DFT results

formula & space group & case & functional & remark & surface formation energy [J/m²] & observed \\
\hline
CsRbI2 & R-3m & (11-20) surface, 13.5 Å film & PBE+D4 & doubtful: it includes the strain energy of another functional's geometry & 0.18 & - \\
MnP-type NiGe & - & (010) surface plane, 5.2 Å thick film & PET-OMat-S (machine-learned potential) & - & 1.33 & - \\
ordered Hf$_{0.5}$Ti$_{0.5}$O$_2$ & Pmn2$_1$, orthorhombic & (100) surface plane, 3.9 Å thick film & DFT-PBE & - & 0.45 & - \\
rock-salt YBi & Fm$\bar{3}$m, cubic & (001) surface plane, 15.8 Å thick film & DFT-PBEsol & doubtful: it includes the strain energy of another functional's geometry & 0.60 & - \\
Mo$_2$CoNi & Pmmm, orthorhombic & (110) surface plane, 8.6 Å thick film & DFT (LDA) & - & 3.04 & - \\
monoclinic ZrO2 & P21/c & (001) surface, 7.8 Å film & SevenNet-0 (machine-learned potential) & - & 1.16 & ZrO2 (monoclinic, P21/c): mean surface energy = 3.4 J/m² (surface enthalpy, anhydrous surface, averaged over facets, calorimetry on nanoparticles) \\
Ti$_3$Pd$_5$ & P4/mmm, tetragonal & (110) surface plane, 9.3 Å thick film & PET-OMAD-S (machine-learned potential) & - & 1.61 & - \\
Ti$_2$VMoN$_2$ & Imm2, orthorhombic & (100) surface plane, 6.0 Å thick film & DFT (LDA) & doubtful: it includes the strain energy of another functional's geometry & 2.40 & - \\